ScTaRu2Si2 (Pmn21), (100) surface, 6.0 Å film | r²SCAN+rVV10 | density of states within about 0.2 eV of the Fermi level 0.612 states/eV per atom
L10 NiCu(110) slab (P4/mmm, no. 123), 7.0 Å thick film | DFT (PBE) (remark: doubtful) | density of states within about 0.2 eV of the Fermi level 1.295 states/eV per atom
HfTaNbC₃ (hafnium tantalum niobium carbide) (P3m1, no. 156), (11-20) surface plane, 9.5 Å thick film | DFT (PBEsol) | density of states within about 0.2 eV of the Fermi level 0.344 states/eV per atom
MnP-type NiSi(001) slab, 14.0 Å thick film | DFT (PBE) | density of states within about 0.2 eV of the Fermi level 0.406 states/eV per atom